| Compound | Space group | Case | Functional | Electron affinity (EA) [eV] |
|---|---|---|---|---|
| Y2PtTe | R3m | (11-20) surface, 6.2 Å film | MVS | 3.1 |